First-principles data

Ti<sub>4</sub>MoB<sub>2</sub>HTe [No. 140], face: (0 0 1); PBEsol, with faces that a learned potential relaxed and DFT didn't; formation energy of a 5 nm nanoparticle from MLIP-relaxed slabs (no DFT relaxation) -0.519 eV atom⁻¹
NaTiBi [I4/mmm], face: (0 0 1); r²SCAN+rVV10, with faces that a learned potential relaxed and DFT didn't; formation energy of a 5 nm nanoparticle from MLIP-relaxed slabs (no DFT relaxation) -0.187 eV atom⁻¹
Li<sub>2</sub>SO<sub>4</sub> [No. 227]; r²SCAN, with faces that a learned potential relaxed and DFT didn't; formation energy of a 5 nm nanoparticle from MLIP-relaxed slabs (no DFT relaxation) -1.936 eV atom⁻¹
Ga3CrO6 [P21/m]; r²SCAN+U, with faces that a learned potential relaxed and DFT didn't; formation energy of a 5 nm nanoparticle from MLIP-relaxed slabs (no DFT relaxation) -2.116 eV atom⁻¹
InSiO<sub>3</sub> [No. 15]; r²SCAN, with faces that a learned potential relaxed and DFT didn't; formation energy of a 5 nm nanoparticle from MLIP-relaxed slabs (no DFT relaxation) -2.255 eV atom⁻¹
Li<sub>2</sub>CoNiAl<sub>4</sub> [No. 123], face: (0 0 1); PBEsol, with faces that a learned potential relaxed and DFT didn't; formation energy of a 5 nm nanoparticle from MLIP-relaxed slabs (no DFT relaxation) -0.225 eV atom⁻¹
La<sub>2</sub>Cu<sub>3</sub>O<sub>6</sub> [No. 65]; r²SCAN+U+rVV10, with faces that a learned potential relaxed and DFT didn't; formation energy of a 5 nm nanoparticle from MLIP-relaxed slabs (no DFT relaxation) -1.963 eV atom⁻¹
LiMgCu<sub>4</sub> [No. 216], face: (1 0 0); PBEsol, with faces that a learned potential relaxed and DFT didn't; formation energy of a 5 nm nanoparticle from MLIP-relaxed slabs (no DFT relaxation) 0.048 eV atom⁻¹
Hf<sub>6</sub>Sb<sub>2</sub>N [No. 18]; r²SCAN, with faces that a learned potential relaxed and DFT didn't; formation energy of a 5 nm nanoparticle from MLIP-relaxed slabs (no DFT relaxation) -0.451 eV atom⁻¹
SnTa<sub>2</sub>O<sub>6</sub> [No. 2]; r²SCAN, with faces that a learned potential relaxed and DFT didn't; formation energy of a 5 nm nanoparticle from MLIP-relaxed slabs (no DFT relaxation) -2.597 eV atom⁻¹
CaRhO<sub>3</sub> [No. 62]; r²SCAN, with faces that a learned potential relaxed and DFT didn't; formation energy of a 5 nm nanoparticle from MLIP-relaxed slabs (no DFT relaxation) -1.781 eV atom⁻¹
BaCuP [No. 198]; r²SCAN+rVV10, with faces that a learned potential relaxed and DFT didn't; formation energy of a 5 nm nanoparticle from MLIP-relaxed slabs (no DFT relaxation) -0.737 eV atom⁻¹
Bi<sub>4</sub>Ge<sub>3</sub>O<sub>12</sub> [No. 220]; r²SCAN, with faces that a learned potential relaxed and DFT didn't; formation energy of a 5 nm nanoparticle from MLIP-relaxed slabs (no DFT relaxation) -1.491 eV atom⁻¹
PbGaSbO<sub>4</sub> [No. 84]; r²SCAN, with faces that a learned potential relaxed and DFT didn't; formation energy of a 5 nm nanoparticle from MLIP-relaxed slabs (no DFT relaxation) -1.539 eV atom⁻¹
Na2BaCrO5 [I4/mcm], face: (0 0 1); r²SCAN, with faces that a learned potential relaxed and DFT didn't; formation energy of a 5 nm nanoparticle from MLIP-relaxed slabs (no DFT relaxation) -2.118 eV atom⁻¹
Na<sub>2</sub>MgSnSe<sub>4</sub> [No. 125], face: (0 0 1); r²SCAN+rVV10, with faces that a learned potential relaxed and DFT didn't; formation energy of a 5 nm nanoparticle from MLIP-relaxed slabs (no DFT relaxation) -0.962 eV atom⁻¹
WMn<sub>4</sub>Sb<sub>4</sub> [No. 87]; r²SCAN, with faces that a learned potential relaxed and DFT didn't; formation energy of a 5 nm nanoparticle from MLIP-relaxed slabs (no DFT relaxation) 0.097 eV atom⁻¹
ZrAsP [No. 129]; r²SCAN, with faces that a learned potential relaxed and DFT didn't; formation energy of a 5 nm nanoparticle from MLIP-relaxed slabs (no DFT relaxation) -0.805 eV atom⁻¹